Computed values

Task: estimate the GFN1-xTB (tight binding) result for a neutral C interstitial in Ge7C in C2/m (32-atom cell).
Answer: density of electronic states g(E) within roughly 0.4 eV on either side of the Fermi level 0.178 states/eV per atom

Q: What does HSE06@PBE give for a sheet of monoclinic SnGeBi4Te8 in C2/m (2 layers)?
A: The theoretical direct band gap is 0.872 eV.